First-principles data

* C2N2Te (Cmce), at 1.5 GPa: rVV10 theoretical bandgap energy 2.65 eV
* GaCoF₆ (R-3), P = 2.5 GPa: LDA D(E) averaged from about 0.2 eV below to about 0.2 eV above EF 0.890 states/eV per atom, spin polarization around the Fermi energy -99.91 %, maximum local spin moment 3.041 μB
* Zr₄Ti₄CuAg₃ (Cm), +3% (010) biaxial strain: GGA-PBEsol volume per atom 18.5 Å³ per atom
* VMoGe₃As (Cm): MACE-MPA-0 (machine-learned potential) bulk modulus 128 GPa
* MnFe4Pt2Ni (P2/m), P2/m order: MACE-MPA-0 (machine-learned potential) ΔHf -0.11 eV per atom
* RbLiRhF₆ (P312): r²SCAN (remark: doubtful) electron effective mass 7.30 m_0
* HfTaO₄ (P4/nmm): LDA D(E) averaged from about 0.4 eV below to about 0.4 eV above EF 0.667 states/eV per atom
* HfTaTeSSe₂ (C2/m), +0.8% (010) biaxial strain: r²SCAN+D3(BJ) d_max from Te to its first coordination shell 2.834 Å, lattice strain Δd/d0 of the (010) planes -0.178 %
* Sr4MgTe5 (I4/mmm): AM05 (remark: doubtful: it includes the strain energy of another functional's geometry) ΔHf -1.56 eV per atom
* rock-salt cadmium telluride (Fm-3m), +1.5% (110) biaxial strain: MACE-MPA-0 (machine-learned potential) energy difference ΔE with respect to the unstrained lattice 2.770 meV/atom, mean in-plane normal stress in the tension-positive convention 1.001 GPa
* Ta2Pt2AlIn (P-4m2): r²SCAN+rVV10 ΔHf -0.61 eV per atom
* H₈N₂ClF (F-43m), P = 5 GPa: GGA-PBEsol hole effective mass mh* harmonically averaged over directions 1.397 m_0
* indium vanadate-V: mBJ (remark: doubtful) electron effective mass 4.31 m_0
* Cd4Be3S6Se (R3m): r²SCAN cell length a 3.854 Å, lattice parameter c 68.36 Å, mass per unit volume 4.237 g cm⁻³, mean nearest-neighbor separation 2.302 Å
* C₂F₆Se (P2₁/m), P = 1.5 GPa: HSE06+D3 (remark: doubtful: two programs disagree under rev-vdW-DF2) cell length a 5.638 Å, unit-cell parameter b 7.504 Å, lattice parameter c 5.744 Å, change in cell volume -10.88 %
* Al₅Ga₃N₈ (C222), +1.5% uniaxial deformation along [100]: GGA-PBEsol hole effective mass mh* harmonically averaged over directions 0.785 m_0, energy difference ΔE with respect to the unstrained lattice 2.760 meV/atom, uniaxial stress (tension positive) 6.743 GPa